At the r2SCAN meta-GGA level, an added chlorine atom in amorphous W<sub>4</sub>N (in one cell, at the most stable site, with nearby atoms W 2.41, W 2.44, W 2.46, W 2.54, N 2.76, W 2.91, W 2.94 Å away) (remark: a most stable site has a host atom moved to another place, and a lower one may have been missed; a learned potential made the glass) shows a vibrational frequency of Cl in the fixed host (lowest of three modes) of 228 cm⁻¹, a vibrational frequency of Cl in the fixed host (middle of three modes) of 296 cm⁻¹ and a vibrational frequency of Cl in the fixed host (highest of three modes) of 335 cm⁻¹.